Computed values

When the reaction Hf-O + CH3OH → Hf-OCH3 + H-O of one molecule with one Hf-O bond in non-crystalline HfO$_2$ (in the pre-reaction complex at one representative 2.2 Å Hf–O bond, attacked Hf coordinated by 8 O, leaving O by 3 Hf at 103° and 144° to that bond) is calculated with r2SCAN+rVV10 (remark: a learned potential made the glass; other bonds change too), the Bader charge on Hf at the site of attack is 2.68 e, the net atomic charge of the leaving O from Bader analysis is -1.31 e, the Bader charge on the O atom of the molecule is -1.25 e and the atoms-in-molecules (AIM) net charge of the transferred hydrogen is 0.65 e.